DFT results

1. Si vacancy with extra H near the interface of a-SiO$_2$ deposited on a-InGaZnO$_4$, 1.8 Å deep in a-SiO$_2$, measured from interface 1: HSE06 (remark: one site in one model; one charge is only metastable; includes a wider rearrangement of the stack; a broken-symmetry spin state; this method missed its lab check) (+2/+1) charge transition level above the VBM of amorphous InGaZnO$_4$ -0.07 eV
2. interstitial-type O defect near the boundary of non-crystalline HfO$_2$ on non-crystalline InGaZnO$_4$, 5.5 Å from interface 2 in a-HfO$_2$, coordinated by 2 Hf and 1 O in the +2 charge state and by 3 Hf in the -2 charge state: HISS (remark: one site in one model; a metastable level in HSE06; not converged with the cell's size; its depth differs with its charge; the same calculation in HSE06 missed its lab check) (-1/-2) charge transition level above the VBM of amorphous InGaZnO$_4$ 2.42 eV
3. an O vacancy with 2 N in place of 2 O beside it near the interface of amorphous Al2O3 on amorphous InGaZnO4, 0.4 Å into the amorphous Al2O3 from interface 2: TASK (remark: one site in one model; involves a charge at which two N have bonded as N2 or its anion; includes a wider rearrangement of the stack; an unsure charge correction; the same calculation in HSE06 missed its lab check) (+6/+5) charge transition level above the VBM of amorphous InGaZnO$_4$ 1.25 eV, (+5/+3) charge transition level above the VBM of amorphous InGaZnO$_4$ 1.36 eV